Simulation summary

Compound  System  Functional  Remark  ω_harm (intensity-weighted mean) [cm⁻¹]
otherwise H-covered Si(001)-2×1  band of the rock of SiH3 bonded to Ge (2 modes per cell) at the reacting site after the step SiH3Cl(g) → SiH3* + Cl* (at the two atoms of one dimer (bare Ge and bare Ge)), 2.4 nm² cell  DFT-PBEsol  the product may have lower forms  480